Calculated properties

the learned potential PET-MAD (at r2SCAN's structures) run on Sr2Ga3 [Cmcm, No. 63] finished: formation energy by a learned potential = -0.573 eV per atom, height above the mixture of other formulas by a learned potential = 0.0 meV per atom, pressure by a learned potential at DFT's cell = -0.3 GPa